Calculated properties

Li2SrS2 (space group P-3m1); mBEEF; direction-averaged hole mass mh (harmonic mean): 0.724 mₑ
CsK2I3 (space group P-3m1, #164); GGA-PBEsol; direction-averaged hole mass mh (harmonic mean): 1.153 mₑ; Voigt–Reuss–Hill shear modulus: 5.44 GPa; isotropic Young's modulus in the Voigt–Reuss–Hill (VRH) scheme: 14.08 GPa; single-crystal elastic constant C11: 17.93 GPa; single-crystal elastic constant C12: 6.28 GPa
cubic perovskite caesium magnesium chloride; DFT-LDA; direction-averaged hole mass mh (harmonic mean): 1.256 mₑ
GeSnTeSe (space group Cm, #8); r2SCAN meta-GGA (remark: doubtful); direction-averaged hole mass mh (harmonic mean): 0.268 mₑ
MgThN2 (space group Pmmn, #59); GGA-PBEsol; direction-averaged hole mass mh (harmonic mean): 1.116 mₑ; Voigt–Reuss–Hill shear modulus: 56.03 GPa; isotropic Young's modulus in the Voigt–Reuss–Hill (VRH) scheme: 142.6 GPa; Hill-averaged Poisson ratio: 0.272; polycrystalline longitudinal sound velocity: 4.842 km/s; polycrystalline shear wave velocity: 2.708 km/s
AlGeSe (space group R-3m, #166); HLE16; direction-averaged hole mass mh (harmonic mean): 0.219 mₑ
CoAsO4 (space group C2/m, #12); rVV10 (remark: doubtful); direction-averaged hole mass mh (harmonic mean): 3.708 mₑ
RbCsMgBr2Cl2 (space group I4mm, #107); TASK; direction-averaged hole mass mh (harmonic mean): 2.277 mₑ
Li2CdSiSe2Te2 (space group Fmm2, #42); BLYP (remark: doubtful); direction-averaged hole mass mh (harmonic mean): 0.812 mₑ
LiTeO3F (space group C2/m, #12); GGA-PBEsol (remark: doubtful); direction-averaged hole mass mh (harmonic mean): 4.737 mₑ
CsLi2TeCl (space group I4mm, #107); DFT-LDA; direction-averaged hole mass mh (harmonic mean): 0.935 mₑ
Ag2Sc4BiAsSe4 (space group C222); r2SCAN+rVV10+SOC; direction-averaged hole mass mh (harmonic mean): 2.173 mₑ
Y2OS2 (space group Ibam, #72); GGA-PBEsol; direction-averaged hole mass mh (harmonic mean): 0.454 mₑ; Voigt–Reuss–Hill shear modulus: 43.72 GPa; isotropic Young's modulus in the Voigt–Reuss–Hill (VRH) scheme: 114.4 GPa; frequency of the highest optical mode at Γ in the computed cell: 545.3 cm^-1; Hill-averaged Poisson ratio: 0.308; polycrystalline longitudinal sound velocity: 5.887 km/s
InAlO3 (space group R3m, #160); LAK (remark: doubtful); direction-averaged hole mass mh (harmonic mean): 1.588 mₑ
TlInSeI6 (space group I-4); TM (remark: doubtful); direction-averaged hole mass mh (harmonic mean): 0.736 mₑ
Ca2Zn3Se4Te (space group Imm2, #44); GGA-PBEsol; direction-averaged hole mass mh (harmonic mean): 0.978 mₑ